| Formula | Case | Theory | Remark | Result |
|---|---|---|---|---|
| Si–H bond rupture in aqueous medium with F⁻ as the etching species (SiGe represented by the cluster Si(GeH3)2(SiH3)–H) | plus 3 explicit H2O, etchant conc. 1 M, proceeding associatively | ωB97M-V/C-PCM//B3LYP-D4 | this method missed its lab check | Gibbs free energy barrier at 25 °C (largest rise from the reactants or any preceding minimum) 128.6 kJ/mol; base-10 logarithm of the per-bond Eyring rate in s⁻¹ at 25 °C and an etchant concentration of 1 mol L⁻¹ -9.7 |
| Si-Si bond cleavage in SiH2(OH)-SiH2OH (a cluster model of silicon) by F⁻ in aqueous solution | explicit solvation by 3 further H2O, 1 mol dm⁻³ etchant, associative mechanism as an alternative to the lowest route found | r2SCAN-D4/SMD//B3LYP-D4 | this method missed its lab check | Gibbs free energy barrier at 25 °C (largest rise from the reactants or any preceding minimum) 73.4 kJ/mol |
| rupture of the Ge–H bond in GeF3-H on reaction with F⁻ in aqueous medium | etchant conc. 1 M, 3 added explicit waters, 2nd alternate to the lowest path located, associative type | PBE0-D3(BJ)/SMD//B3LYP-D4 | this method missed its lab check; rough, as a constrained structure stands in for a saddle; ωB97M-V's barriers for Ge and SiGe are far above those from measured etch rates | Gibbs free energy barrier at 25 °C (largest rise from the reactants or any preceding minimum) 90.4 kJ/mol |
| Ge wet-etch step modeled by Ge-Ge cleavage of the Ge(OH)3-GeH3 cluster with F⁻(aq) | plus 3 explicit H2O, etchant conc. 1 M, proceeding associatively | ωB97M-V/C-PCM//B3LYP-D4 | this method missed its lab check; ωB97M-V's barriers for Ge and SiGe are far above those from measured etch rates | Gibbs free energy barrier at 25 °C (largest rise from the reactants or any preceding minimum) 112.5 kJ/mol; base-10 logarithm of the per-bond Eyring rate in s⁻¹ at 25 °C and an etchant concentration of 1 mol L⁻¹ -6.9 |
| breaking of the Y-O bond in a cluster model of Y2O3, YCl2(H2O)-OY(OH)2(H2O), on reaction with HCl in the aqueous phase | explicit solvation by 3 further H2O, 1 mol/L etchant with its constituents already together, a pathway other than the lowest identified, initiated by coordination of the new group to the metal | ωB97M-V/C-PCM//B3LYP-D4 | this method missed its lab check; the metal has fewer neighbors than in many solids, so may react far more easily than its film; the metal may hold too few waters; ωB97M-V's barriers on metals are below measured ones; forms with a further bridge, which can be much lower, were left out | Gibbs free energy barrier at 25 °C (largest rise from the reactants or any preceding minimum) 110.0 kJ/mol |
| breaking of the Ge-O bond in a cluster model of GeO2, Ge(OGeH3)(OH)2-OGeH3, on reaction with F⁻ in the aqueous phase | explicit solvation by 3 further H2O, 1 mol dm⁻³ etchant, associative mechanism as an alternative to the lowest route found | r2SCAN-D4/SMD//B3LYP-D4 | this method missed its lab check | Gibbs free energy barrier at 25 °C (largest rise from the reactants or any preceding minimum) 58.6 kJ/mol |
| the aqueous cleavage of the Si-O bond of Si(OSiH3)2(OH)-OSiH3 (a cluster model of SiO2) by HF with H3O⁺ | 3 further explicit waters, etchant at 1 mol/L, its parts already together, associative path | DLPNO-CCSD(T)/CBS//B3LYP-D4 plus ωB97M-V/SMD solvation | this method missed its lab check | Gibbs free energy barrier at 25 °C (largest rise from the reactants or any preceding minimum) 78.2 kJ/mol; log10 of the pseudo-first-order Eyring rate constant per bond in s⁻¹ at 25 °C and 1 mol/L preassociated etchant -0.9 |
| breaking of the Sc-O bond in a cluster model of Sc2O3, Sc(OH)2(H2O)-OSc(OH)2(H2O), on reaction with H3PO4 in the aqueous phase | with 3 extra explicit water molecules and 1 M etchant, route where the new group first attaches to the metal | PBE0-D3(BJ)/SMD//B3LYP-D4 | this method missed its lab check; the metal has fewer neighbors than in many solids, so may react far more easily than its film; the metal may hold too few waters; ωB97M-V's barriers on metals are below measured ones; forms with a further bridge, which can be much lower, were left out | Gibbs free energy barrier at 25 °C (largest rise from the reactants or any preceding minimum) 47.6 kJ/mol; base-10 logarithm of the per-bond Eyring rate in s⁻¹ at 25 °C and an etchant concentration of 1 mol L⁻¹ 4.4 |
| Sn–O bond-breaking reaction of Sn(OH)3-OSn(OH)3 (SnO2 cluster model) in water with NH2OH as the O-nucleophile | with 3 extra explicit water molecules and 1 M etchant, route where the new group first attaches to the metal | r2SCAN-D4/SMD//B3LYP-D4 | this method missed its lab check; the metal has fewer neighbors than in many solids, so may react far more easily than its film; the metal may hold too few waters; ωB97M-V's barriers on metals are below measured ones; forms with a further bridge, which can be much lower, were left out | Gibbs free energy barrier at 25 °C (largest rise from the reactants or any preceding minimum) 50.2 kJ/mol; base-10 logarithm of the per-bond Eyring rate in s⁻¹ at 25 °C and an etchant concentration of 1 mol L⁻¹ 4.0 |
| the aqueous cleavage of the Al-Sb bond of Al(OH)2(H2O)-SbH2 (a cluster model of AlSb) by HBr | 3 further explicit waters, etchant at 1 mol/L, its parts already together, a path on which the metal first binds the new group | ωB97M-V/C-PCM//B3LYP-D4 | this method missed its lab check; the metal has fewer neighbors than in many solids, so may react far more easily than its film; the metal may hold too few waters; ωB97M-V's barriers on metals are below measured ones | Gibbs free energy barrier at 25 °C (largest rise from the reactants or any preceding minimum) 40.3 kJ/mol; log10 of the pseudo-first-order Eyring rate constant per bond in s⁻¹ at 25 °C and 1 mol/L preassociated etchant 5.7 |
| the aqueous cleavage of the Si-N bond of SiF-NH at a corner of the cage Si4(NH)6, whose other corners bear H (a cluster model of silicon nitride) by HF with H3O⁺ | 3 further explicit waters, etchant at 1 mol/L, its parts already together, associative path | PBE0-D3(BJ)/SMD//B3LYP-D4 | this method missed its lab check; ωB97M-V's Si-N barriers are far below those from measured etch rates | Gibbs free energy barrier at 25 °C (largest rise from the reactants or any preceding minimum) 15.9 kJ/mol; log10 of the pseudo-first-order Eyring rate constant per bond in s⁻¹ at 25 °C and 1 mol/L preassociated etchant 10.0 |
| breaking of the Al-O bond in a cluster model of Al2O3, Al(OH)2(H2O)-OAl(OH)2(H2O), on reaction with NH3 in the aqueous phase | with 3 extra explicit water molecules and 1 M etchant, route where the new group first attaches to the metal | PBE0-D3(BJ)/SMD//B3LYP-D4 | this method missed its lab check; the metal has fewer neighbors than in many solids, so may react far more easily than its film; the metal may hold too few waters; ωB97M-V's barriers on metals are below measured ones; forms with a further bridge, which can be much lower, were left out | Gibbs free energy barrier at 25 °C (largest rise from the reactants or any preceding minimum) 53.5 kJ/mol; base-10 logarithm of the per-bond Eyring rate in s⁻¹ at 25 °C and an etchant concentration of 1 mol L⁻¹ 3.4 |
| the aqueous cleavage of the Ga-O bond of [Ga(OH)3-OSi(OH)3]⁻ (a cluster model of a silicate of Ga) by water | 3 further explicit waters, in pure water, hydrolysis | r2SCAN-D4/SMD//B3LYP-D4 | this method missed its lab check; the metal has fewer neighbors than in many solids, so may react far more easily than its film; the metal may hold too few waters; ωB97M-V's barriers on metals are below measured ones; forms with a further bridge, which can be much lower, were left out | Gibbs free energy barrier at 25 °C (largest rise from the reactants or any preceding minimum) 67.6 kJ/mol; per-bond log10 TST rate (rate in s⁻¹) in water alone at T = 25 °C 0.9 |
| the aqueous cleavage of the Si-H bond of Si(OSiH3)3-H (a cluster model of silicon's native oxide) by HF2⁻ with NH4⁺ | 3 further explicit waters, etchant at 1 mol/L, its parts already together, associative path | PBE0-D3(BJ)/SMD//B3LYP-D4 | this method missed its lab check | Gibbs free energy barrier at 25 °C (largest rise from the reactants or any preceding minimum) 76.6 kJ/mol; log10 of the pseudo-first-order Eyring rate constant per bond in s⁻¹ at 25 °C and 1 mol/L preassociated etchant -0.6 |
| aqueous Si-N bond rupture in the Si(OSiH3)3-NHSiH3 cluster model of Si oxynitride with HF as the etching species | explicit solvation by 3 further H2O, 1 mol dm⁻³ etchant, associative mechanism as an alternative to the lowest route found | LC-ωPBE-D3(BJ)/SMD//B3LYP-D4 | this method missed its lab check; ωB97M-V's Si-N barriers are far below those from measured etch rates | Gibbs free energy barrier at 25 °C (largest rise from the reactants or any preceding minimum) 64.0 kJ/mol |
| the aqueous cleavage of the Si-Ge bond of SiF3-GeH3 (a cluster model of SiGe) by F⁻ | 3 further explicit waters, etchant at 1 mol/L, an alternative to the lowest path found, associative path | ωB97M-V/SMD//B3LYP-D4 | this method missed its lab check; rough, as a constrained structure stands in for a saddle; ωB97M-V's barriers for Ge and SiGe are far above those from measured etch rates | Gibbs free energy barrier at 25 °C (largest rise from the reactants or any preceding minimum) 58.4 kJ/mol |